{"formula": "orthorhombic NbRhIr4", "sg": "#65", "xc": "r2SCAN", "remark": "metallic, and in good metals electrons carry most of the heat", "B/G": 1.69, "compressional wave velocity [km/s]": 5.68, "S-wave velocity VS [km/s]": 3.27, "average acoustic velocity [km/s]": 3.63, "ΘD [K]": 442, "lower limit of lattice thermal conductivity [W/(m K)]": 1.1}
{"formula": "cubic RhPdInSn", "sg": "#216", "xc": "r2SCAN", "remark": "metallic, and in good metals electrons carry most of the heat", "B/G": 4.83, "compressional wave velocity [km/s]": 4.17, "S-wave velocity VS [km/s]": 1.68, "average acoustic velocity [km/s]": 1.90, "ΘD [K]": 219, "lower limit of lattice thermal conductivity [W/(m K)]": 0.63}